Formula; Case; Functional; Remark; Nuclear stopping cross section at 198 eV [eV Å²]; Nuclear stopping cross section at 594 eV [eV Å²]; Nuclear stopping cross section at 1979 eV [eV Å²]; Nuclear stopping cross section at 5937 eV [eV Å²]
isolated neutral Re–Os diatomic system; lowest-energy state found, classical scattering from the repulsive branch, Re incident on Os at rest, as a function of laboratory energy; scalar-relativistic r2SCAN; not checked against measurements; 502; 1050; 2150; 3820